DFT results

HfTa$_5$Mn$_6$ (space group Cmmm, #65), (010) slab, 19.4 Å film
functional: optPBE-vdW
remark: doubtful: it includes the strain energy of another functional's geometry
E$_{surf}$: 2.99 J/m^2

ZrNi$_4$In (space group F$\bar{4}$3m, #216), Cd incorporated on the In sublattice, 1 in 4
functional: GGA-PBEsol
ΔE$_{sub}$: 0.15 eV

Sn$_2$Si$_5$ (space group C2/m, #12)
functional: GGA-PBEsol
lowest Γ-point phonon frequency excluding acoustic modes (imaginary reported as negative): 53.27 1/cm

IrCoNi4Al6 (space group I4mm)
functional: LDA
near-Fermi-level density of states (DOS, window half-width ≈ 0.4 eV): 0.482 states/eV per atom